a collision-limit estimate on ωB97M(2)//PBE0-D3(BJ) gives the gas-phase reaction SnH3(NHMe) → SnH3 + NHMe (remark: not checked against measurements) an upper bound on log10(k∞/s⁻¹) at 200 °C of -13.1, an upper bound on log10(k∞/s⁻¹) at 300 °C of -7.7 and an upper bound on log10(k∞/s⁻¹) at 400 °C of -3.9. a collision-limit estimate on r2SCAN-D4//PBE0-D3(BJ) gives the gas-phase reaction AuMe(NCMe) → AuMe + MeCN (NCMe: acetonitrile) (remark: not checked against measurements) an upper bound on log10(k∞/s⁻¹) at 200 °C of 4.5, an upper bound on log10(k∞/s⁻¹) at 300 °C of 6.7 and an upper bound on log10(k∞/s⁻¹) at 400 °C of 8.2. a collision-limit estimate on PBE0-D3(BJ) gives the gas-phase reaction GaH2(SMe) → GaH2 + SMe (remark: not checked against measurements) an upper bound on log10(k∞/s⁻¹) at 200 °C of -19.7, an upper bound on log10(k∞/s⁻¹) at 300 °C of -13.2 and an upper bound on log10(k∞/s⁻¹) at 400 °C of -8.6. a collision-limit estimate on CCSD(T)//PBE0-D3(BJ) gives the gas-phase reaction CrI3 → CrI2 + I (remark: not checked against measurements; a large T1 diagnostic; the program warned about an electronic state) an upper bound on log10(k∞/s⁻¹) at 200 °C of 2.7, an upper bound on log10(k∞/s⁻¹) at 300 °C of 5.2 and an upper bound on log10(k∞/s⁻¹) at 400 °C of 6.9. a collision-limit estimate on PBE0-D3(BJ) gives the gas-phase reaction SiHMe(OEt)2 → SiMe(OEt)2 + H (remark: not checked against measurements) an upper bound on log10(k∞/s⁻¹) at 200 °C of -24.8, an upper bound on log10(k∞/s⁻¹) at 300 °C of -17.6 and an upper bound on log10(k∞/s⁻¹) at 400 °C of -12.5. a collision-limit estimate on r2SCAN-D4//PBE0-D3(BJ) gives the gas-phase reaction SiH3(CF3) → SiH2(CF3) + H (remark: not checked against measurements) an upper bound on log10(k∞/s⁻¹) at 200 °C of -23.6, an upper bound on log10(k∞/s⁻¹) at 300 °C of -16.5 and an upper bound on log10(k∞/s⁻¹) at 400 °C of -11.4. a collision-limit estimate on CCSD(T)//PBE0-D3(BJ) gives the gas-phase reaction TiCl3(NHtBu) → TiCl3 + NHtBu (remark: not checked against measurements) an upper bound on log10(k∞/s⁻¹) at 200 °C of -18.1, an upper bound on log10(k∞/s⁻¹) at 300 °C of -11.5 and an upper bound on log10(k∞/s⁻¹) at 400 °C of -6.9. a collision-limit estimate on r2SCAN-D4//PBE0-D3(BJ) gives the gas-phase reaction TaCl4Br → TaCl4 + Br (remark: not checked against measurements) an upper bound on log10(k∞/s⁻¹) at 200 °C of -15.7, an upper bound on log10(k∞/s⁻¹) at 300 °C of -10.0 and an upper bound on log10(k∞/s⁻¹) at 400 °C of -6.1. a collision-limit estimate on ωB97M(2)//PBE0-D3(BJ) predicts that the gas-phase reaction TiF4(NMe3) → TiF4 + NMe3 (remark: not checked against measurements) has an upper bound on log10(k∞/s⁻¹) at 200 °C of 7.8, an upper bound on log10(k∞/s⁻¹) at 300 °C of 9.6 and an upper bound on log10(k∞/s⁻¹) at 400 °C of 10.9. a collision-limit estimate on PBE0-D3(BJ) gives the gas-phase reaction TeMeF → TeMe + F (remark: not checked against measurements; spin-orbit coupling is treated only roughly) an upper bound on log10(k∞/s⁻¹) at 200 °C of -21.2, an upper bound on log10(k∞/s⁻¹) at 300 °C of -14.7 and an upper bound on log10(k∞/s⁻¹) at 400 °C of -10.1. a collision-limit estimate on PBE0-D3(BJ) predicts that the gas-phase reaction TaCl4(OMe) → TaCl4 + OMe (remark: not checked against measurements) has an upper bound on log10(k∞/s⁻¹) at 200 °C of -22.1, an upper bound on log10(k∞/s⁻¹) at 300 °C of -15.0 and an upper bound on log10(k∞/s⁻¹) at 400 °C of -10.0. a collision-limit estimate on PBE0-D3(BJ) gives the gas-phase reaction WO2(OH)2 → WO2(OH) + OH (remark: not checked against measurements) an upper bound on log10(k∞/s⁻¹) at 200 °C of -34.7, an upper bound on log10(k∞/s⁻¹) at 300 °C of -25.5 and an upper bound on log10(k∞/s⁻¹) at 400 °C of -19.0. a collision-limit estimate on PBE0-D3(BJ) gives the gas-phase reaction Ta(nBu)Cl4 → TaCl4 + nBu (remark: not checked against measurements) an upper bound on log10(k∞/s⁻¹) at 200 °C of -3.0, an upper bound on log10(k∞/s⁻¹) at 300 °C of 1.1 and an upper bound on log10(k∞/s⁻¹) at 400 °C of 3.9. a collision-limit estimate on PBE0-D3(BJ) predicts that the gas-phase reaction Ca(dmae)2 → Ca(dmae) + dmae (dmae: 2-dimethylaminoethoxo) (remark: not checked against measurements) has an upper bound on log10(k∞/s⁻¹) at 200 °C of -26.6, an upper bound on log10(k∞/s⁻¹) at 300 °C of -18.3 and an upper bound on log10(k∞/s⁻¹) at 400 °C of -12.5. a collision-limit estimate on CCSD(T)//PBE0-D3(BJ) predicts that the gas-phase reaction GeMe3(hfac) → GeMe3 + hfac (hfac: hexafluoroacetylacetonato) (remark: not checked against measurements) has an upper bound on log10(k∞/s⁻¹) at 200 °C of -20.9, an upper bound on log10(k∞/s⁻¹) at 300 °C of -13.7 and an upper bound on log10(k∞/s⁻¹) at 400 °C of -8.6. a collision-limit estimate on PBE0-D3(BJ) gives the gas-phase reaction Ti(C5Me5)Et3 → Ti(C5Me5)Et2 + Et (remark: not checked against measurements) an upper bound on log10(k∞/s⁻¹) at 200 °C of -2.0, an upper bound on log10(k∞/s⁻¹) at 300 °C of 1.7 and an upper bound on log10(k∞/s⁻¹) at 400 °C of 4.3. a collision-limit estimate on PBE0-D3(BJ) predicts that the gas-phase reaction Ti(NMe2)3(NiPr2) → Ti(NMe2)3 + NiPr2 (remark: not checked against measurements) has an upper bound on log10(k∞/s⁻¹) at 200 °C of -13.7, an upper bound on log10(k∞/s⁻¹) at 300 °C of -7.7 and an upper bound on log10(k∞/s⁻¹) at 400 °C of -3.6. a collision-limit estimate on r2SCAN-D4//PBE0-D3(BJ) gives the gas-phase reaction TiCl4(SMe2) → TiCl4 + Me2S (remark: not checked against measurements) an upper bound on log10(k∞/s⁻¹) at 200 °C of 12.4. a collision-limit estimate on ωB97M(2)//PBE0-D3(BJ) gives the gas-phase reaction Te(hmds)2 → Te(hmds) + hmds (hmds: bis(trimethylsilyl)amido) (remark: not checked against measurements) an upper bound on log10(k∞/s⁻¹) at 200 °C of -4.6, an upper bound on log10(k∞/s⁻¹) at 300 °C of 0.1 and an upper bound on log10(k∞/s⁻¹) at 400 °C of 3.5. a collision-limit estimate on ωB97M-V//PBE0-D3(BJ) gives the gas-phase reaction HfMe(OMe)3 → HfMe(OMe)2 + OMe (remark: not checked against measurements) an upper bound on log10(k∞/s⁻¹) at 200 °C of -36.4, an upper bound on log10(k∞/s⁻¹) at 300 °C of -26.6 and an upper bound on log10(k∞/s⁻¹) at 400 °C of -19.7. a collision-limit estimate on ωB97M-V//PBE0-D3(BJ) predicts that the gas-phase reaction ZrCl3(NHEt) → ZrCl3 + NHEt (remark: not checked against measurements) has an upper bound on log10(k∞/s⁻¹) at 200 °C of -24.6, an upper bound on log10(k∞/s⁻¹) at 300 °C of -17.0 and an upper bound on log10(k∞/s⁻¹) at 400 °C of -11.7. a collision-limit estimate on r2SCAN-D4//PBE0-D3(BJ) predicts that the gas-phase reaction SnH3Ph → SnH3 + Ph (remark: not checked against measurements) has an upper bound on log10(k∞/s⁻¹) at 200 °C of -14.7, an upper bound on log10(k∞/s⁻¹) at 300 °C of -9.1 and an upper bound on log10(k∞/s⁻¹) at 400 °C of -5.2. a collision-limit estimate on CCSD(T)//PBE0-D3(BJ) gives the gas-phase reaction SiF3(dmae) → SiF3 + dmae (dmae: 2-dimethylaminoethoxo) (remark: not checked against measurements) an upper bound on log10(k∞/s⁻¹) at 200 °C of -40.4, an upper bound on log10(k∞/s⁻¹) at 300 °C of -29.7 and an upper bound on log10(k∞/s⁻¹) at 400 °C of -22.2. a collision-limit estimate on r2SCAN-D4//PBE0-D3(BJ) predicts that the gas-phase reaction ZrCl3(O2CH) → ZrCl3 + O2CH (remark: not checked against measurements) has an upper bound on log10(k∞/s⁻¹) at 200 °C of -33.4, an upper bound on log10(k∞/s⁻¹) at 300 °C of -24.3 and an upper bound on log10(k∞/s⁻¹) at 400 °C of -17.9. a collision-limit estimate on PBE0-D3(BJ) gives the gas-phase reaction [AgBr]2 → 2 AgBr (remark: not checked against measurements) an upper bound on log10(k∞/s⁻¹) at 200 °C of -3.1, an upper bound on log10(k∞/s⁻¹) at 300 °C of 0.4 and an upper bound on log10(k∞/s⁻¹) at 400 °C of 2.8. a collision-limit estimate on ωB97M(2)//PBE0-D3(BJ) gives the gas-phase reaction Pb(NEtMe)2 → Pb(NEtMe) + NEtMe (remark: not checked against measurements) an upper bound on log10(k∞/s⁻¹) at 200 °C of -1.7, an upper bound on log10(k∞/s⁻¹) at 300 °C of 2.1 and an upper bound on log10(k∞/s⁻¹) at 400 °C of 4.8. a collision-limit estimate on ωB97M-V//PBE0-D3(BJ) gives the gas-phase reaction Rh(thd)(cod) → Rh(cod) + thd (cod: 1,5-cyclooctadiene, thd: 2,2,6,6-tetramethyl-3,5-heptanedionato) (remark: not checked against measurements) an upper bound on log10(k∞/s⁻¹) at 200 °C of -24.8, an upper bound on log10(k∞/s⁻¹) at 300 °C of -16.5 and an upper bound on log10(k∞/s⁻¹) at 400 °C of -10.7. a collision-limit estimate on PBE0-D3(BJ) gives the gas-phase reaction Pt(CO)3(SMe2) → Pt(CO)3 + Me2S (remark: not checked against measurements) an upper bound on log10(k∞/s⁻¹) at 200 °C of 12.6. a collision-limit estimate on CCSD(T)//PBE0-D3(BJ) predicts that the gas-phase reaction SbMe2Ph → SbMe2 + Ph (remark: not checked against measurements) has an upper bound on log10(k∞/s⁻¹) at 200 °C of -13.3, an upper bound on log10(k∞/s⁻¹) at 300 °C of -7.6 and an upper bound on log10(k∞/s⁻¹) at 400 °C of -3.7. a collision-limit estimate on PBE0-D3(BJ) predicts that the gas-phase reaction SiCl3(StBu) → SiCl3 + StBu (remark: not checked against measurements) has an upper bound on log10(k∞/s⁻¹) at 200 °C of -19.3, an upper bound on log10(k∞/s⁻¹) at 300 °C of -12.5 and an upper bound on log10(k∞/s⁻¹) at 400 °C of -7.8. a collision-limit estimate on CCSD(T)//PBE0-D3(BJ) predicts that the gas-phase reaction Ru(PhEt)(cod) → Ru(cod) + PhEt (PhEt: ethylbenzene, cod: 1,5-cyclooctadiene) (remark: not checked against measurements) has an upper bound on log10(k∞/s⁻¹) at 200 °C of -10.9, an upper bound on log10(k∞/s⁻¹) at 300 °C of -5.4 and an upper bound on log10(k∞/s⁻¹) at 400 °C of -1.6. a collision-limit estimate on ωB97M-V//PBE0-D3(BJ) gives the gas-phase reaction Zr(MeCp)(OMe)3 → Zr(MeCp)(OMe)2 + OMe (remark: not checked against measurements) an upper bound on log10(k∞/s⁻¹) at 200 °C of -29.0, an upper bound on log10(k∞/s⁻¹) at 300 °C of -20.5 and an upper bound on log10(k∞/s⁻¹) at 400 °C of -14.6.